Computed values

InBi (indium monobismuthide) in P6_3mc, no. 186 (at the lattice parameters of InSb) was studied in HSE06, where its calculated bandgap equals 0.0 eV. Within HSEsol, ordered Ge0.9Si0.1 in R3m, no. 160 (under uniaxial strain of +2% in the [11-20] direction) is found to have a calculated bandgap of 0.7 eV. In2Ga2P3Sb in Cmm2 (Imm2 order) was studied in PBE0, where its calculated bandgap equals 1.5 eV. In the lab, MgO (phase not stated) shows a band gap of 7.8 eV (bulk value, approximate). Within GW (G0W0 from PBE), MgO in P63/mmc is found to have a calculated bandgap of 4.6 eV. ordered TiSi0.5Ge0.5 in Pmmm, no. 47 (biaxially strained by +1% in the (001) plane) was studied in PBE, where its calculated bandgap equals 0.0 eV. NbTa2TiC4 in C2/m, no. 12 was studied in AM05, where its calculated bandgap equals 0.0 eV. A nanosheet of WTeSe was studied in PBEsol, where its calculated bandgap equals 1.4 eV. RbScRu2O6 in P4/mmm was studied in optB86b-vdW, where its calculated bandgap equals 0.0 eV. Measurements on ZrSe2 (phase not stated) find a band gap of 1.2 eV (single crystal, 298 K, indirect, E perpendicular to c, optical transmission). ZrSe2 in Pbcn was studied in PBEsol (remark: doubtful: the gap is so narrow that the bands may be crossed or inverted), where its calculated bandgap equals 0.1 eV. V3Nb3As2 in R32, no. 155 (under uniaxial strain of -0.8% in the [11-20] direction) was studied in r2SCAN, where its calculated bandgap equals 0.0 eV. Within WC, K2HF in P4/mmm, no. 123 is found to have a calculated bandgap of 4.0 eV. Within LDA, AlGaIn2O6 in R3, no. 146 is found to have a calculated bandgap of 2.1 eV.